[PBEsol] tetragonal Ag2CuRu in P4mm, no. 99: unscreened plasma frequency along c = 4.189 eV, (ρλ)_avg over directions = 7.179 10⁻¹⁶ Ω m², ab-plane ρ × λ = 5.690 10⁻¹⁶ Ω m², product of resistivity and electron mean free path along the c direction = 15.06 10⁻¹⁶ Ω m², Hill-averaged Poisson ratio = 0.366, vL (polycrystal) = 4.636 km s⁻¹
[PBEsol] PtNiCuAl3 in P4mm (remark: doubtful): unscreened plasma frequency along c = 5.104 eV
[r2SCAN] tetragonal Cu3Ag in I4/mmm, no. 139 (remark: doubtful): unscreened plasma frequency along c = 9.197 eV
[PBEsol] tetragonal HfZr4Ag in P4/mmm, no. 123 (remark: doubtful): unscreened plasma frequency along c = 2.777 eV
[r2SCAN] tetragonal HfTiNbPd in P4mm, no. 99 (remark: doubtful): unscreened plasma frequency along c = 3.860 eV, product of resistivity and electron mean free path along the c direction = 16.47 10⁻¹⁶ Ω m²
[PBEsol] tetragonal RhPd3 in I4/mmm, no. 139 (remark: doubtful): unscreened plasma frequency along c = 5.253 eV
[LDA] rhombohedral BaIr in R-3m, no. 166 (remark: doubtful): unscreened plasma frequency along c = 2.223 eV
[r2SCAN] TaHfW3 in I4mm (remark: doubtful): unscreened plasma frequency along c = 4.909 eV
[PBEsol] tetragonal YZr2Cu in P4mm, no. 99 (remark: doubtful): unscreened plasma frequency along c = 2.783 eV
[r2SCAN] rhombohedral Mo4Pt in R-3m, no. 166 (remark: doubtful): unscreened plasma frequency along c = 5.357 eV
[PBEsol] BaZnSi3 in I4mm, on the lattice of BaZnAl3 (remark: doubtful): unscreened plasma frequency along c = 2.313 eV, product of resistivity and electron mean free path along the c direction = 52.70 10⁻¹⁶ Ω m²
[PBEsol] rhombohedral V2GaC in R-3m, no. 166: unscreened plasma frequency along c = 4.178 eV, (ρλ)_avg over directions = 11.83 10⁻¹⁶ Ω m², ab-plane ρ × λ = 12.11 10⁻¹⁶ Ω m², product of resistivity and electron mean free path along the c direction = 11.31 10⁻¹⁶ Ω m², relative energy E_rel (reference: R3m structure) = 60.05 meV per atom, Hill-averaged Poisson ratio = 0.271
[r2SCAN] tetragonal CaZnSi3 in I4mm, no. 107 (remark: doubtful): unscreened plasma frequency along c = 2.565 eV, product of resistivity and electron mean free path along the c direction = 55.85 10⁻¹⁶ Ω m²
[r2SCAN] rhombohedral BaRh2Cu in R-3m, no. 166 (remark: doubtful): unscreened plasma frequency along c = 0.636 eV
[r2SCAN] Hf2ZnIn in P4/mmm (remark: doubtful): unscreened plasma frequency along c = 2.976 eV
[r2SCAN] tetragonal RuCoGa2 in P4/mmm, no. 123, on the lattice of RuPtGa2: unscreened plasma frequency along c = 5.025 eV, (ρλ)_avg over directions = 13.11 10⁻¹⁶ Ω m², ab-plane ρ × λ = 14.52 10⁻¹⁶ Ω m², product of resistivity and electron mean free path along the c direction = 10.97 10⁻¹⁶ Ω m²